First-principles data

TiSi2 deposition via 8 Ti(CH3)Cl3(g) + 2 SiH4(g) → TiSi2(s) + 3 TiCl4(g) + 4 TiCl3(g) + 8 CH4(g)
functional: rev-vdW-DF2
remark: this method missed its lab check, putting depositions too far uphill
electronic reaction energy ΔE_r: -3.72 eV
ΔG at 200 °C with each gas at 1 bar: -5.57 eV
ΔG at 300 °C with each gas at 1 bar: -6.07 eV
ΔG at 400 °C with each gas at 1 bar: -6.54 eV

gas-phase ligand exchange Ni(CH2CHCH2)Cp + In(CH3)3 → Ni(CH3)Cp + In(CH2CHCH2)(CH3)2
functional: PBE0-D3(BJ)//ωB97X-D3(BJ)
remark: not checked against measurements; the saddle lies below the separated products; part of the path wasn't followed, so the barrier may be higher
ΔH‡(298 K) relative to separated reactants on the singlet surface: 70.1 kJ/mol

bixbyite Y2O3, migration of the tungsten interstitial, path: the lowest for long-range travel, charge +2
functional: DFT-r2SCAN
remark: the supercell may bias an open shell's anisotropy; not checked against measurements
migration energy E_m at ΔV/V_0 = -1.5% (hydrostatic): 2.496 eV
migration energy E_m at ΔV/V_0 = +1.5% (hydrostatic): 2.348 eV
diffusion barrier with -2% equibiaxial strain applied in the (001) plane (most favourable orientation): 2.392 eV
diffusion barrier with +2% equibiaxial strain applied in the (001) plane (most favourable orientation): 2.176 eV
E_m under [110] uniaxial stress at -1% strain (most favourable orientation): 2.373 eV
E_m under [110] uniaxial stress at +1% strain (most favourable orientation): 2.323 eV

fluorine-terminated m-HfO2(-111) with a F surface density of 18.3 nm⁻², reaction Hf* + 4 F* + 3 C2H6(g) → Hf vacancy + HfF(C2H5)3(g) + 3 HF(g) at a top Hf atom (originally bonded to 6 F; already out on the surface, 6.3 Å from its lattice site), reconstructed surface, 1.31 nm² cell
functional: RPBE//r2SCAN+rVV10
remark: r2SCAN+rVV10 missed its lab check on which materials etch; the surface has many rebuilt forms, and lower ones may exist; the surface is metastable, as it has a lower form
net reaction energy per atom removed: 8.38 eV

dissociation of adsorbed Ni(CO)4 into adsorbed Ni(CO)3 and CO on the Al/Ni-terminated NiAl(110) surface bearing 10.7 H atoms per nm², surface cell area 0.94 nm²
functional: optB88-vdW//rev-vdW-DF2
remark: the same calculation in rev-vdW-DF2 missed its lab check on clean surfaces' barriers; the saddle has no imaginary mode on a rigid slab; the layer rearranges into a higher form than its reference, and a lower one may exist; any barrier to entering the layer is left out
transition-state energy relative to the gas-phase reactant: -0.40 eV

p(2×2) asymmetric-dimer reconstruction of clean Ge(100), intact adsorbed benzene, surface coverage 0.78 nm⁻²
functional: r2SCAN on r2SCAN+rVV10 geometries
change in vacuum level on adsorption (after minus before): -0.32 eV

cubic CaF2, pair made of a substitutional sodium impurity at the calcium site and a substitutional yttrium impurity at the calcium site (Na_Ca–Y_Ca), lowest-energy structure taken separately for each charge
functional: DD-r2SCAN
remark: not checked against measurements
Ω_rel for q = +1 with E_F at the valence-band maximum: 1.5 Å3
ΔV_rel (q = +1, E_F = E_C): 12.8 Å3

β-Si3N4(0001) with surface densities of 6.0 nm⁻² for OH and 6.0 nm⁻² for NH, one impact of a neutral 25 eV Ar atom, perpendicular incidence, aimed 0.1 Å off the highest Si atom, path 0.96 Å from O (1.2 Å above the top) and 1.84 Å from H (1.1 Å above the top), substrate at 0 K
functional: r2SCAN molecular dynamics
remark: the total energy wasn't well conserved; one trajectory, not a mean
kinetic energy of the retained atoms at the end of the 204 fs run: 5.28 eV
final potential energy gain after 204 fs: 6.70 eV
energy dissipated by the damping representing the surrounding solid by the end of the 204 fs run: 8.98 eV

reaction RhO(EtCp)* → RhO* + (EtCp)* on Rh(100)
functional: harmonic transition-state theory on rev-vdW-DF2
remark: this method missed its lab check on barriers; a bond is so stretched that an adsorbate may be little more than its pieces; further bonds break past the saddle
log10 of the forward rate coefficient in s⁻¹ at 200 °C: 6.0
log10 of the forward rate coefficient in s⁻¹ at 300 °C: 7.1
log10 of the forward rate coefficient in s⁻¹ at 400 °C: 7.9

a-In-Zn-O (cation ratio In:Zn = 1:5), O atom (bonded to 4 Zn; 3.00 Å from the defect) at interstitial H (charge +1; as a hydroxyl; nearest metals Zn at 2.3 Å, Zn at 2.4 Å, Zn at 2.6 Å, Zn at 2.7 Å and Zn at 2.8 Å)
functional: DFT-r2SCAN
remark: such values missed their lab check; a learned potential made the glass; includes a lasting rearrangement of the glass
¹⁷O NMR quadrupolar coupling parameter C_Q: -2.06 MHz
asymmetry parameter η of the electric field gradient tensor: 0.48

cleavage of SiH3Cl* into SiH2Cl* + H* on a tetragonal MoSi2(112) slab terminated by Si and pre-covered by 1.8 C6H6 per nm², surface cell area 1.65 nm²
functional: harmonic transition-state theory on optB88-vdW//rev-vdW-DF2
remark: the same calculation in rev-vdW-DF2 missed its lab check on clean surfaces' barriers; DFT didn't follow the whole path
log10 of the forward rate coefficient in s⁻¹ at 200 °C: 7.8
log10 of the forward rate coefficient in s⁻¹ at 300 °C: 8.4
log10 of the forward rate coefficient in s⁻¹ at 400 °C: 8.9
log10(reaction probability per collision from the gas) at 300 °C, site blocking by the layer ignored: -2.0

SiI3OCH(CH3)2/Ti5Si3(0001) with mixed Si/Ti termination
functional: rev-vdW-DF2
remark: this method missed its lab check on binding energies; the program warned about an electronic state; an adsorbate has partly split
harmonic Gibbs free energy of adsorption at 10 Pa and 200 °C: -1.83 eV
harmonic Gibbs free energy of adsorption at 10 Pa and 300 °C: -1.53 eV
harmonic Gibbs free energy of adsorption at 10 Pa and 400 °C: -1.24 eV